Formula & Method & Result \\
\hline
Al(N(CH3)2)3 adsorbed on Al/Cu-terminated θ-CuAl2(101) & rev-vdW-DF2 & adsorption zero-point energy difference, adsorbed minus free state 0.04 eV; sum of net atomic Bader charges over the adsorbate -0.33 e; change in work function due to adsorption of one adsorbate per 1.88 nm² -0.64 eV; wavenumber of the stiffest harmonic adsorbate mode 3032 cm-1 \\
Ir(100) with adsorbed cyclo-CH(CH$_{2}$CH$_{3}$)CH$_{2}$CH$_{2}$CH$_{2}$CH$_{2}$ & rev-vdW-DF2 & adsorption zero-point energy difference, adsorbed minus free state -0.12 eV; sum of net atomic Bader charges over the adsorbate 0.12 e; change in work function due to adsorption of one adsorbate per 1.19 nm² -0.88 eV; wavenumber of the stiffest harmonic adsorbate mode 3021 cm-1 \\